DFT results

Formula	Space group	Method	G [GPa]	Elastic modulus (E) [GPa]
LiRbSe	P4/nmm, tetragonal	r2SCAN+rVV10	14	36
AlPt2Ba2	Fdd2, orthorhombic	r²SCAN	19	52
ordered Ta1.25Nb0.75O5	C2/m, monoclinic	r²SCAN	75	196
Mo2WTa2O14	Pmn2_1, orthorhombic	r2SCAN+rVV10	62	165
ZnHf	Pm-3m, cubic	r²SCAN	55	143
Mn13As12O38H14	P-1, triclinic	r2SCAN+U+rVV10	15	38
CoPt7	Fm-3m	r²SCAN	84	228
TaMo3Se2S6	Pmm2	r2SCAN+rVV10	36	89